DFT results

| compound | space group | case | theory | remark | result |
|---|---|---|---|---|---|
| LaPt2B | P6222 | +4.5% biaxial strain in the (0001) plane, other dimensions held | r²SCAN | - | density of states N(E) averaged over approximately EF ± 0.4 eV 0.332 states/eV per atom |
| Mn2Hf | No. 194 | (11-20) biaxial strain, ε = +2% | PW91 | - | density of states N(E) averaged over approximately EF ± 0.4 eV 1.225 states/eV per atom |
| Na2NiCl4 | I41/amd | spins alternating (001) planes | r²SCAN | doubtful | density of states N(E) averaged over approximately EF ± 0.4 eV 0.401 states/eV per atom |
| V3HfO8 | No. 10 | - | LDA | - | density of states N(E) averaged over approximately EF ± 0.4 eV 0.513 states/eV per atom; near-EF spin polarization 86.20 %; largest atomic spin magnetic moment 1.125 μ_B |
| Nb2TaVN4 | No. 187 | P-6m2 configuration, 9% heteroatomic pairs | r²SCAN | - | density of states N(E) averaged over approximately EF ± 0.4 eV 0.135 states/eV per atom; E − E(P3m1 order, 9% unlike pairs) -0.022 meV per atom |
| ordered PtGe0.375Si0.625 | No. 6 | (001) biaxial strain, ε = +1% | PW91 | - | density of states N(E) averaged over approximately EF ± 0.4 eV 0.271 states/eV per atom |
| W2CO | No. 9 | - | PBEsol | - | density of states N(E) averaged over approximately EF ± 0.4 eV 0.429 states/eV per atom |
| ZrNb5N6 | Cmmm | at 3 GPa | PBE | - | density of states N(E) averaged over approximately EF ± 0.4 eV 0.456 states/eV per atom |
| Pd7Se2 | No. 14 | - | r²SCAN | - | density of states N(E) averaged over approximately EF ± 0.4 eV 0.546 states/eV per atom |
| Nb6C5N | C2/m | - | optB88-vdW | - | density of states N(E) averaged over approximately EF ± 0.4 eV 0.352 states/eV per atom |
| Ta4CN | No. 157 | (0001) biaxial strain, ε = +0.5% | PBEsol | - | density of states N(E) averaged over approximately EF ± 0.4 eV 0.335 states/eV per atom; E(ε) − E(0) 0.980 meV per atom; average in-plane stress (tensile positive) 2.634 GPa |
| ReMo3S8 | No. 25 | (010) biaxial strain, ε = -2% | PBE+D3(BJ) | - | density of states N(E) averaged over approximately EF ± 0.4 eV 0.224 states/eV per atom; E(ε) − E(0) 10.48 meV per atom; average in-plane stress (tensile positive) -5.121 GPa |
| Co2La3 | No. 148 | using the La3Ir2 cell parameters | r²SCAN | - | density of states N(E) averaged over approximately EF ± 0.4 eV 0.983 states/eV per atom |
| MoSnS4 | No. 11 | (001) in-plane biaxial strain of -1.5%, no out-of-plane cell relaxation | vdW-DF-C09 | - | density of states N(E) averaged over approximately EF ± 0.4 eV 0.244 states/eV per atom |
| fcc cobalt | - | - | PBE | doubtful | density of states N(E) averaged over approximately EF ± 0.4 eV 2.254 states/eV per atom |
| VTiO4 | No. 14 | - | LDA | - | density of states N(E) averaged over approximately EF ± 0.4 eV 0.437 states/eV per atom; near-EF spin polarization 86.41 %; largest atomic spin magnetic moment 1.035 μ_B |
| NbRuN2 | P-6 | - | PBEsol | - | density of states N(E) averaged over approximately EF ± 0.4 eV 0.629 states/eV per atom |
| PbTiCSn | No. 156 | under 2 GPa pressure | PBEsol | - | density of states N(E) averaged over approximately EF ± 0.4 eV 0.580 states/eV per atom |
| ordered TiV2Ta0.5Nb0.5Si4 | No. 38 | -2.4% uniaxial strain parallel to [100] | r²SCAN | doubtful: it relaxed to a cell whose proportions differ from the given one's by over 8% | density of states N(E) averaged over approximately EF ± 0.4 eV 0.592 states/eV per atom; E(ε) − E(0) 0.098 meV per atom; axial stress under uniaxial loading (tensile positive) 0.234 GPa |
| LiInO | No. 12 | - | PBE | - | density of states N(E) averaged over approximately EF ± 0.4 eV 0.172 states/eV per atom |
| HfCo3Si4 | Pm | - | PBEsol | - | density of states N(E) averaged over approximately EF ± 0.4 eV 0.477 states/eV per atom |
| Ir3WO8 | No. 148 | (0001) biaxial strain, ε = +1.2% | PBEsol | - | density of states N(E) averaged over approximately EF ± 0.4 eV 0.303 states/eV per atom; E(ε) − E(0) 3.876 meV per atom; average in-plane stress (tensile positive) 5.083 GPa |
| Cd3Sn5O8 | No. 8 | using the Sn5Ge3O8 cell parameters | LDA+U | - | density of states N(E) averaged over approximately EF ± 0.4 eV 0.201 states/eV per atom |
| WMo2NbSe8 | No. 25 | (010) biaxial strain, ε = -0.75% | LDA | - | density of states N(E) averaged over approximately EF ± 0.4 eV 0.342 states/eV per atom |
| vanadium dioxide (VO2) | No. 14 | using the HfO2 cell parameters | PBE | - | density of states N(E) averaged over approximately EF ± 0.4 eV 0.428 states/eV per atom; near-EF spin polarization 91.39 %; largest atomic spin magnetic moment 1.028 μ_B |
| spinel nickel cobalt sulfide | - | (110) biaxial strain, ε = -1.2% | PBE | - | density of states N(E) averaged over approximately EF ± 0.4 eV 0.516 states/eV per atom |
| Zr4Cr3N7 | C2/m | - | PBEsol | - | density of states N(E) averaged over approximately EF ± 0.4 eV 0.356 states/eV per atom; near-EF spin polarization 1.49 %; largest atomic spin magnetic moment 2.586 μ_B |
| VMoW2S8 | No. 25 | -2% uniaxial strain parallel to [001] | PBE+D3(BJ) | - | density of states N(E) averaged over approximately EF ± 0.4 eV 0.248 states/eV per atom; E(ε) − E(0) 5.015 meV per atom; axial stress under uniaxial loading (tensile positive) -4.540 GPa |
| Ti3MoAl8 | Amm2 | - | LDA | - | density of states N(E) averaged over approximately EF ± 0.4 eV 0.569 states/eV per atom |
| delta-dinickel silicide | - | +0.5% uniaxial strain parallel to [001] | PBEsol | - | density of states N(E) averaged over approximately EF ± 0.4 eV 0.417 states/eV per atom; E(ε) − E(0) 0.161 meV per atom; axial stress under uniaxial loading (tensile positive) 1.214 GPa |
| NiCoRuGe6 | No. 15 | - | LAK | - | density of states N(E) averaged over approximately EF ± 0.4 eV 0.407 states/eV per atom |
| ordered RuSn0.5Si0.5 | No. 187 | using the Fe2SnSi cell parameters | PBEsol | - | density of states N(E) averaged over approximately EF ± 0.4 eV 1.067 states/eV per atom |